crystal	space group	case	observed	functional	calculated band gap [eV]
MgTi3O6	-	(11-20) film, about 8 Å thick (on the ordered crystal's own axes), with Se for the outermost O	-	PBEsol	0.22
Ti5Ru6As	-	(001) film, about 13 Å thick (on the ordered crystal's own axes)	-	HSE12s	0.00
Mg2La3In4 (0 1 0)	#12	9.9 Å slab	-	HSE06	0.00
Pb3PdO4	I4/mmm	-	-	LDA	0.00
Mo6Cr7	#166	-	-	r2SCAN	0.00
CaPb2Te3	-	(010) slab, thickness ≈ 10 Å, Zn substituted for the outermost Ca	-	HISS	0.61
In2PAs (0 1 0)	#8	4.2 Å slab	-	HSE12	2.54
titanium digermanide (TiGe2)	#180	(0001) face, 11.3 Å slab	bulk TiGe2 (Fddd): band gap 0 eV (metallic, no gap)	HSE06	0.00
Nb3Rh7 (1 0 0)	#12	6.9 Å slab	-	r2SCAN	0.00
AuSnSb2	#122	-	-	r2SCAN+D3(BJ)	0.00
Rh3Ga	-	(111) slab, film thickness ~13 Å	-	HSE12s	0.00
SnSiAs2S2	#1	-	-	PBE0-1/3	2.87
RhPt2Ni2Al5	#123	-	-	HSE06	0.00
Nb3Si2	#127	-	-	r2SCAN+SOC	0.00
Fr2MgF4 (1 0 0)	#139	4.2 Å slab	-	HISS	7.49
Zn2Sn2SiGeO10	C2	-	-	LAK	3.10
BaPt4Si4 (1 0 0)	#87	12.7 Å slab	-	optPBE-vdW	0.00
Ca2MgWN4 (1 1 0)	#31	9.5 Å slab	-	r2SCAN	2.43
FrYO2 (11-20)	#194	7.1 Å slab	-	HISS	3.38
GaAl3BAs5	#44	-	-	HSE06	1.47
Ta3TiC4	I4/mmm	(100) surface, 6.6 Å film	-	PBEsol	0.00
NbMo4	I4/m	(110) surface, 15.0 Å film	-	PBEsol	0.00
Ca3MgIn4	P4/mmm	(110) surface, 10.5 Å film	-	HSE06	0.00
Mg3ZnAl3	P63/m	(0001) surface, 11.7 Å film	-	PBEsol	0.00